compound, symmetry, system, functional, result
In2Si2O7, C2/m, -2.4% uniaxial strain along [100], PET-OMat-S (machine-learned potential), "energy relative to the unstrained structure 4.148 meV/atom; σ (uniaxial, tension positive) -4.397 GPa"
monoclinic magnesium zinc oxide MgZn2O3, "Cm, monoclinic", -, PBE, unit-cell parameter a 11.94 Å; b 3.299 Å; lattice parameter c 7.752 Å; ρ 4.562 g/cc; mean NN distance 1.992 Å; β (conventional cell) 104.4 °
YInAlN3, P3m1, -, PBEsol+SOC, orientationally averaged effective hole mass (harmonic average) 0.710 mₑ
Ga4N3Sb, P3m1, at 0.5 GPa, r2SCAN+rVV10, density of states N(E) averaged over approximately EF ± 0.2 eV 0.127 states/eV per atom